When an O atom (bonded to 3 In and 1 Ga; 2.95 Å from the defect) at an O vacancy (charge +2; the missing O was bonded to 2 In and 1 Ga; nearest metals Ga at 1.8 Å, In at 2.5 Å, In at 2.6 Å, In at 2.9 Å and In at 3.4 Å) in amorphous In-Ga-O with In:Ga = 2:1 is calculated with DFT (r2SCAN) (remark: such values missed their lab check; a learned potential made the glass; includes a lasting rearrangement of the glass), the oxygen-17 quadrupolar coupling C_Q is 1.96 MHz and the quadrupolar asymmetry parameter ηQ is 0.59. We ran DD-PBE0 on HSE06 geometries on the V_{Si}-Se_{Si} complex in diamond cubic Si (charge -1, spin 1/2, about Cs symmetry, nucleus: Si with 4 Si at 2.36 Å, 4.05 Å from the atom with the most spin, mean of 2 alike) (remark: sensitive to the k-mesh; rough, as it's sensitive to the k-mesh; the isotropic part lacks core polarization) and found that its A_iso(²⁹Si) is -15.0 MHz and its silicon-29 dipolar hyperfine coupling constant (A∥ − A_iso)/2 is -2.13 MHz. We ran PBE0-D3(BJ)//ωB97X-D3(BJ) on the gas-phase dissociation Si(CH2tBu)Cl3 → Si(CH2tBu)Cl2 + Cl (remark: not checked against measurements) and found that its bond dissociation energy at 0 K is 4.62 eV. We ran binary-encounter-Bethe (BEB) theory on Hartree-Fock orbitals with an ωB97M-V threshold on gaseous GeH3(tBu) (name: (tert-butyl)germane) (remark: not checked against measurements) and found that its maximum of the total ionization cross section σ_ion(E) for electron collisions is 15.1 Å² and its electron ionization (EI) cross-section peak energy is 70 eV. When the reaction NiCp(NO)(g) + 2/3 Si3H8(g) → NiSi2(s) + 1/3 CpH(g) + 2/3 C2H2(g) + HCN(g) + CO(g) + 3 H2(g) is calculated with ωB97M(2) with measured sublimation enthalpies and rev-vdW-DF2's formation energy of the solid (remark: the same calculation in ωB97M-V missed its lab check), the ΔH_rxn(298 K) is -0.38 eV. We ran LAK + Boltzmann transport with a constant mean free path on orthorhombic LuCu2 (Imma, no. 74) (r2SCAN-optimized geometry with lattice parameters a < b < c) (remark: not checked against measurements) and found that its transverse orbital magnetoresistance Δρ/ρ at Bλ = 100 T nm (averaged over three axes) is 3.0 %, its transverse orbital magnetoresistance Δρ/ρ at Bλ = 1000 T nm (averaged over three axes) is 63 %, its orbital contribution to the longitudinal magnetoresistance at Bλ = 100 T nm, averaged over x, y and z is 1.5 % and its orbital contribution to the longitudinal magnetoresistance at Bλ = 1000 T nm, averaged over x, y and z is 24 %. We ran PBE0-D3(BJ)//ωB97X-D3(BJ) on the gas-phase dissociative ionization e⁻ + Rh(CO)(N2) → Rh(CO) + N2⁺ + 2 e⁻ (remark: not checked against measurements) and found that its reaction threshold energy from thermochemistry at 0 K is 16.60 eV. We ran transition-state theory on optB88-vdW//r²SCAN+rVV10 (no better than guessing on published processes) on the initial uptake of bis(ethylcyclopentadienyl)ruthenium after the inhibitor trimethoxy(propyl)silane (100 Pa; a layer with a one-molecule gap in each cell wherever it stays) on bare Ru(0001) versus methylated amorphous SiO2 (a model of SiOCH), with 2.8 Si-CH3 and 1.4 OH per nm² (precursor at 10 Pa) (remark: r2SCAN+rVV10 missed its lab check on sticking probabilities; first steps on ideal surfaces, not a film's selectivity; one patch of a glass that a learned potential made; the slab may have a lower form; this approach missed its lab check on selectivity; uptake on SiOCH may be too high) and found that its log10 of the relative uptake rate on Ru(0001) versus SiOCH at 250 °C is 14.7 and its log10 of the relative uptake rate on Ru(0001) versus SiOCH at 350 °C is 12.4. When the reaction Ru(C6H6)* + O* → Ru* + cyclo[CH(O)CHCHCHCHCH]* on Ru(10-15) is calculated with optB88-vdW//rev-vdW-DF2 (remark: the same calculation in rev-vdW-DF2 missed its lab check; the saddle is only one stage's, and another may be higher; DFT didn't follow the whole path), the ETS − EIS, with the reactants adsorbed separately as the initial state is 2.32 eV. We ran DFT (r2SCAN) on 4H-SiC (P63mc) at a substitutional As doping level of 7.6×10²⁰/cm³ (1.56% of C lattice sites) (dopants: neutral and periodic, site: hexagonal, neighbors: 4 Si, lattice: undoped r2SCAN, site symmetry: 3m, SOC: off) (remark: not checked against measurements; another form is close in energy, and other methods may prefer it) and found that its EF − EC (undoped host with the same number of electrons in jellium) is 0.290 eV. When MoCl5(ads) on O-precovered Mo(110) with an O areal density of 6.2 × 10^14 cm⁻² (slab cell with a surface area of 1.12 nm²) is calculated with rev-vdW-DF2 (remark: the layer rearranges into a higher form than its reference, and a lower one may exist; it may split as it lands), the shortest Mo-Mo bond length at the adsorbate/surface interface is 2.73 Å, the d_min(Cl–Mo), adsorbate Cl to surface Mo is 2.44 Å and the r_max(Mo–Cl), adsorbate-internal bonds is 2.56 Å. We ran LDA on r²SCAN+rVV10 geometries on a free-standing wurtzite (P6_3mc) GaN(0001) slab with 10 cation layers (uncovered surfaces) (remark: not checked against measurements; the relaxation didn't fully converge; unsure, as the film's gap is nearly or fully closed in r2SCAN+rVV10; includes the effect of the field from its faces' net charge) and found that its surface excess energy per unit area relative to the parent crystal, averaged over both sides is 3.278 J m⁻² and its energy relative to bulk wurtzite (P63mc) is 359.4 meV per cation.